DFT results

When Pd2Pt2Si in Cmmm is calculated with PET-OMat-S (machine-learned potential), the G_VRH is 52.10 GPa, the VRH Young's modulus is 142.7 GPa, the polycrystalline Poisson's ratio ν (Hill average) is 0.369, the polycrystalline longitudinal elastic wave velocity vl is 4.333 km s⁻¹, the aggregate shear-wave velocity VS is 1.973 km s⁻¹ and the θD^el is 264.7 K.